crystal & symmetry & system & theory & γ$_{surf}$ [J m-2] \\
\hline
BiRhTe(100) slab & P2$_1$3 & - & r2SCAN+rVV10 & 0.98 \\
CsTi2S4 & R-3m & (10-14) surface & DFT-PBE & 0.24 \\